Computed values

When a Sᵢ⁰ center in Zn₅MgS₅Se [Cm] (36-atom cell, from the pure elements) is calculated with r2SCAN+D3(BJ) (remark: doubtful: it includes the strain energy of another functional's geometry), the E_f is 1.78 eV. When a V(W)⁰ center (next to 1 S and 5 Se) in W₃TaS₃Se₅ [Pm] (24-atom cell, from the pure elements) is calculated with HSE06+D3(BJ) (remark: doubtful: it includes the strain energy of another functional's geometry), the E_f is 5.56 eV. We ran r2SCAN on a Cu(Ir)⁰ center in Cu₃IrMg₄ [P4/mmm] (32-atom cell, from the pure elements) and found that its E_f is 0.76 eV. When a v(V)⁰ center in Ru₂VMg [P4/mmm] (32-atom cell, from the pure elements) is calculated with PBEsol, the E_f is 4.33 eV. We ran HSE06 on a Hᵢ⁰ center in AlMo₂WN₄ [P3m1] (32-atom cell, from the pure elements) (remark: doubtful: it includes the strain energy of another functional's geometry) and found that its E_f is -0.67 eV. When a V(Ga)⁰ center in GaAg₂Ba₄ [R3̄m] (28-atom cell, from the pure elements) is calculated with HSE06 (remark: doubtful: it includes the strain energy of another functional's geometry), the E_f is 0.73 eV. When a Mg(Rh)⁰ center in NiRhMg₄ [P4/mmm] (24-atom cell, from the pure elements) is calculated with MS-PBEl (remark: doubtful: it includes the strain energy of another functional's geometry), the E_f is 1.57 eV. We ran SevenNet-0 (machine-learned potential) on a neutral In vacancy (next to 1 Hf, 4 In and 7 Ti) in HfTi5In6 [Immm] (36-atom cell, from the pure elements) and found that its E_f is 1.87 eV.